Calculated properties

1. Ir2Rh9Cr (P4/mmm): r²SCAN+SOC orbital moment of Cr for c-axis magnetisation 0.029 μB, μ_orb of Cr (spins ∥ a) 0.025 μB